First-principles data

compound; case; theory; remark; result
amorphous SiN:H network in which H makes up 20% of the atoms (Si44N62H26 cell); one Xe atom, in the transition state at the diffusion bottleneck of one model cell, within a ring of 7 silicon and 7 nitrogen atoms, centred 1.71 Å from the nearest atom of the undistorted glass, with a closest contact of 2.51 Å between Xe and H; r²SCAN+rVV10; "the glass is a bond-switching model; bonds of the glass change"; "maximum guest harmonic frequency in the frozen-host approximation 210 cm^-1; 2nd highest harmonic normal-mode frequency of the gas species with the glass network fixed 150 cm^-1"
gas-phase ion-pair formation e⁻ + TaCl4(OtBu) → TaCl3(OtBu)⁺ + Cl⁻ + e⁻; -; r²SCAN-D4//ωB97X-D3(BJ); not checked against measurements; 0 K thermochemical limit for the reaction 6.51 eV